Calculated properties

Formula  Symmetry  System  Theory  Remark  Result
O vacancy in a stack of amorphous Al₂O₃ sandwiched between TiN(001) electrodes  -  2.2 angstrom from the electrode's outer atomic plane at interface no. 1, bonding partners 3 Al and 1 Ti, 8.6×10¹³ per square centimetre  PBEsol  one site in one model; includes a wider rearrangement of the stack; not checked against measurements  scavenging energy of this site's O into the electrode onto an inner N site, the displaced N moving towards or into the interface (negative if favorable) 5.97 eV
N on Si's site with added H near the interface of pseudomorphic Si0.75Ge0.25 on Si(001)  -  7.9 Å from interface 1 on the Si₀.₇₅Ge₀.₂₅ side  HSE06  one site in one model; not checked against measurements  binding energy with respect to atomic H (positive = exothermic binding), q = +1 → +1 2.20 eV; binding energy with respect to atomic H (positive = exothermic binding), q = -1 → -1 2.04 eV
second intermediate (Int2) in aqueous F⁻ cleavage of the Si-O bond in the SiF₃-OSi(OH)₃ SiO₂ cluster model  -  2 further explicit waters, etchant at 1 mol/L, associative path; at this point: adduct  B3LYP-D4/C-PCM  -  length of the Si–O bond to the leaving group 1.730 Å
non-crystalline Ga-Zn oxide of metal composition Ga:Zn = 1:5  -  O atom (bonded to 1 Ga and 3 Zn; 2.89 Å from the defect) at interstitial H (charge -1; as H on metal; nearest metals Zn at 1.6 Å, Zn at 1.7 Å, Zn at 2.5 Å, Zn at 3.0 Å and Ga at 3.0 Å)  r2SCAN  not checked against measurements; a learned potential made the glass; usually not the lowest form at this charge; includes a lasting rearrangement of the glass; without the cell's charged background, about 0.2 eV higher per unit of positive charge; with the core hole its sign may differ  initial-state O 1s core-level shift (CLS) from the mean O binding energy in the defect-free film -0.01 eV; O 1s binding energy shift without final-state effects, relative to the same atom in the absence of the defect -0.13 eV
clean Si(100)-p(2×2) with buckled dimers  -  band of the antisymmetric Si-C stretch of CH3 bonded to Si (mixed with the rock of CH3 bonded to Si; the higher in wavenumber of 2 such; one mode per cell) at the reacting site after the step SiMe3Cl → SiMe3* + Cl*, computational cell 1.2 nm² in area  PBEsol  the product may have lower forms  average length of the stretching bonds 1.874 Å
non-crystalline In-Ga oxide of metal composition In:Ga = 2:1  -  O atom (bonded to 2 In and 1 Ga at 1.88 to 2.13 Å), no defects, quench #8  HSE06 on r2SCAN geometries  such values missed their lab check; a learned potential made the glass  ¹⁷O quadrupolar coupling constant C_Q -3.58 MHz
CH₃CH₂I* → CH₃CHI* + H* on Ru(0001) precovered with 2.9 tmm nm⁻²  -  1.02 nm² cell, tmm: trimethylenemethane  harmonic transition-state theory on RPBE//rev-vdW-DF2  further bonds break past the saddle; the reactant is unbound in this method, so this means little  log10 of the rate constant of the forward reaction in s⁻¹ at 200 °C -18.8; log10 of the rate constant of the forward reaction in s⁻¹ at 300 °C -13.6; log10 of the rate constant of the forward reaction in s⁻¹ at 400 °C -9.8
an N vacancy with added H near the interface of Al2SiO5 on GaN(0001)  -  0.8 Å into the GaN from interface 2, the N face, (000-1), of GaN against Al2SiO5  r2SCAN  one site in one model; its depth differs with its charge; not checked against measurements  binding energy with respect to atomic H (positive = exothermic binding), q = -1 → -1 2.80 eV
single P atom adsorbed on monolayer MoSe₂  -  -  transition-state theory on rev-vdW-DF2 with r2SCAN+rVV10's prefactor  the same calculation in r2SCAN+rVV10 missed its lab check on barriers  surface-diffusion hop rate per path, lowest-barrier direction, 25 °C 1.2e+06 s⁻¹; surface-diffusion hop rate per path, lowest-barrier direction, 100 °C 2e+07 s⁻¹; surface-diffusion hop rate per path, lowest-barrier direction, 250 °C 4.7e+08 s⁻¹; surface-diffusion hop rate per path, lowest-barrier direction, 400 °C 2.7e+09 s⁻¹
substrate-free ultrathin HfO₂ film (polar orthorhombic Pmn21 parent phase, (100) orientation, 8 cation layers)  -  Miller indices referred to a 3.4 × 5.1 × 3.8 Å cell, 3 H₂O adsorbed per 39 Å² surface cell on each side  r2SCAN+rVV10  not checked against measurements  average surface M–O_3c bond length 2.10 Å; mean Bader charge q_B of μ_3-O at the surface -1.31 e; mean d(M–OH) for surface OH bonded to 1 cation 2.05 Å; mean Bader charge of surface μ_1-OH -0.69 e; average M–OH bond length for surface OH coordinated to 2 cations 2.20 Å; average Bader charge of surface OH bonded to 2 cations -0.69 e
nitrogen vacancy near the SiO₂/GaN(1-100) interface  -  4.4 Å deep in GaN, measured from interface 1, 4-fold coordinated by Ga  HISS  one site in one model; shallow levels aren't counted  energetically favoured charge state with E_F at the top of the GaN valence band 3 e; stable charge q at the GaN conduction-band edge Fermi level position -1 e
indium gallium zinc oxide  #160  substitutional As on the O site (As(O)), ordered model, O site with 1 Ga and 3 Zn neighbors, q = -1, without phonon-carrier scattering, isotropic average  r2SCAN + T-matrix and Boltzmann transport  this method missed its lab check on dopants that give free carriers; the defect's scattering is probably a little low; the change in the bonds probably reaches beyond the atoms calculated; the real, disordered material conducts heat much less well  defect concentration for a 10% reduction in lattice thermal conductivity at 300 K 1.7e+19 cm⁻³; defect concentration for a 50% reduction in lattice thermal conductivity at 300 K 4.5e+20 cm⁻³
fluorine substituting for oxygen in amorphous indium gallium zinc oxide (In:Ga:Zn = 4:1:1)  -  O site originally coordinated by Zn (2.02 Å) and three In (2.16, 2.16 and 2.39 Å)  DD-PBE0  a learned potential made the glass; not checked against measurements; one site in one model  Fermi level, counted upwards from the conduction band minimum, at which the ion takes two electrons and parts into a neutral O vacancy and a distant ion (charge +1) 0.52 eV
copper(I) iodide  #216  shear plane (111), shear direction [1-10], remaining stresses zero  RPBE  -  true shear stress τ at γ = 21% 1.86 GPa; true shear stress τ at γ = 24.5% 2.06 GPa; true shear stress τ at γ = 28% 2.19 GPa; true shear stress τ at γ = 29.8% 2.24 GPa; true shear stress τ at γ = 30.6% 2.22 GPa
gas-phase dissociative ionization e⁻ + TiPh(OMe)3 → Ti(OMe)3⁺ + Ph + 2 e⁻  -  -  B2GP-PLYP-D3(BJ)//ωB97X-D3(BJ)  not checked against measurements  0 K thermochemical threshold energy 9.48 eV
the gas-phase ligand exchange TaHCl4 + SiH4 → TaH2Cl3 + SiH3Cl  -  -  ωB97M-V//ωB97X-D3(BJ)  not checked against measurements  enthalpy change of the reaction at 298 K 54.9 kJ/mol; molar Gibbs energy change on reaction at 100 °C and a pressure of 1 bar 48.5 kJ/mol; molar Gibbs energy change on reaction at 200 °C and a pressure of 1 bar 46.7 kJ/mol; molar Gibbs energy change on reaction at 300 °C and a pressure of 1 bar 44.9 kJ/mol; molar Gibbs energy change on reaction at 400 °C and a pressure of 1 bar 43.1 kJ/mol
non-crystalline In-Zn oxide of metal composition In:Zn = 2:1  -  O atom (neighbours In at 2.09 Å (which has 5 O), In at 2.15 Å (6 O), In at 2.18 Å (5 O), In at 2.31 Å (6 O); 2.48 Å from the defect) at an O vacancy (charge +2; the missing O was bonded to 4 In; nearest metals In at 2.1 Å, In at 2.3 Å, In at 2.5 Å, In at 2.6 Å and In at 3.3 Å), 1 eV line broadening, absolute energy scale set by the measured peak of ZnO  LAK with a full core hole on r2SCAN geometries  such values missed their lab check; a learned potential made the glass  E_onset (O K-edge, σ = 0.25 Mb) 531.24 eV; O K-edge XAS intensity-weighted average energy (IWAE, 528–548 eV) 538.12 eV; energy of the 1st of 3 peaks in the oxygen K-edge X-ray absorption spectrum 533.3 eV; energy position of oxygen K-edge XANES peak 2 of 3 537.2 eV; hν at O K-edge XAS peak 3 of 3 539.7 eV
Si on Se's site in free-standing monolayer PdSe2 (pentagonal)  -  -  r2SCAN+rVV10  such values missed their lab check  acceptor ionization energy (0/-1) 1.73 eV; E_c − ε(0/-1) -0.12 eV; (0/-1) charge transition level relative to the vacuum level -3.89 eV
a-In–Ga–Zn–O with cation ratio In:Ga:Zn = 4:2:3  -  In atom (bonded to 5 O; 3.48 Å from the defect) at an O vacancy (charge +2; the missing O was bonded to 4 In; nearest metals In at 2.3 Å, In at 2.5 Å, In at 2.6 Å, Zn at 3.2 Å and In at 3.4 Å)  HSE06 on r2SCAN geometries  such values missed their lab check, which had only other elements; a learned potential made the glass  ¹¹⁵In nuclear quadrupole coupling constant (C_Q) 97 MHz
Ni(CH₂CHCH₂)₂* → Ni(CH₂CHCH₂)(CH₂CHCH)* + H* on Si-precovered Ni/Si-terminated NiSi(111) (2.6 Si/nm²)  -  slab area 1.16 × 10⁻¹⁴ cm² per cell  harmonic transition-state theory on optB88-vdW//rev-vdW-DF2  the same calculation in rev-vdW-DF2 missed its lab check on clean surfaces' barriers; the barrier may be too low, as DFT didn't follow the whole path; may be too fast, as any rise to the separated fragments isn't counted  log10 of the rate constant of the forward reaction in s⁻¹ at 200 °C -0.5; log10 of the rate constant of the forward reaction in s⁻¹ at 300 °C 1.9; log10 of the rate constant of the forward reaction in s⁻¹ at 400 °C 3.5; log10 of the reaction probability per gas-surface collision at 300 °C -0.4
gaseous MgH(OEt)  -  name: ethoxohydridomagnesium  G0W0@ωB97X-D3(BJ)//ωB97X-D3(BJ)  not checked against measurements  binding energy of occupied level 8 counted down from the HOMO, degenerate levels counted once 23.5 eV; binding energy of occupied level 9 counted down from the HOMO, degenerate levels counted once 29.5 eV
hydroxylated (0001) surface of α-quartz SiO₂ with 9.7 geminal silanol groups nm⁻²  -  etch step (*O)2SiF(OH) + HF(g) + NH3(g) → (*O)SiF2(OH) + *OH + NH3(g) (HF breaking the Si-O back bond, with NH3 as the proton's relay), periodic surface cell, 1.44 nm² in area  ωB97M-V//r2SCAN+rVV10 with a CCSD(T) cluster correction  not checked against measurements; a proton is already shared or passed in the adsorbed state  ΔE_co-ads of the two molecules prior to reaction (negative means binding) -1.10 eV
the gas-phase dissociative electron attachment e⁻ + SiMe2(OEt)2 → SiMe2(OEt)⁻ + OEt  -  -  CCSD(T)//ωB97X-D3(BJ)  not checked against measurements; a structure keeps a stray imaginary mode  0 K thermochemical threshold energy 4.25 eV
clean CoSi₂(111) (Si-Co-Si trilayer at the surface) after uptake of 16.4 Cl/nm²  -  periodic surface cell, 1.10 nm² in area  r2SCAN+rVV10  a rebuilt layer, which a real surface needn't reach; r2SCAN+rVV10's magnetism here may be an artefact  q_Si from Bader analysis before modification, averaged over surface Si that will bond to 1 added Cl 0.41 e; mean net atomic charge (Bader) after modification, surface Si with 1 added Cl neighbors 0.96 e; average backbond length to Co before the modification for surface Si bound to 1 of the added Cl (intact backbonds only) 2.264 Å; avg. Si-Co back bond length, modified surface, intact bonds, surface Si with 1 added Cl 2.366 Å